Crystal; Functional; Result; lab value
hcp rhenium; PET-OMAD-S (machine-learned potential); bulk modulus 331 GPa; bulk modulus 372 GPa (300 K)
hexagonal close-packed strontium; CHGNet 0.3.0 (machine-learned potential); lowest optical phonon at the zone centre (negative if imaginary) 43.64 cm⁻¹; -